DFT results

Crystal; Symmetry; Case; Functional; Work function [eV]
LaScPt₂Ge₂; P3̄m1; (101̄0) surface plane, t_film = 11.3 Å; r2SCAN; 4.72
Zr₆CO₂; -; thin film exposing the (101̄0) face, film thickness ~15 Å, plane indexed on the ordered lattice, Se replacing the outermost O atoms; r2SCAN; 3.92